Calculated properties

CrInO4 (space group P-3m1) / DD-r2SCANH / calculated lowest direct band-gap energy E_dir 3.999 eV